When a strontium-for-silver substitution in L1₂-ordered Pt3Ag (1/8 substitution) is calculated with rMS-RPBEl, the average DOS within approximately ±0.4 eV of the Fermi level is 0.890 states/eV per atom.

When a neutral titanium-on-hafnium antisite defect (site 3 of 5) in Hf5Ti3C8 (space group P1, triclinic) (calculated in a cell of 48 atoms) is calculated with PBEsol, the average DOS within approximately ±0.4 eV of the Fermi level is 0.163 states/eV per atom.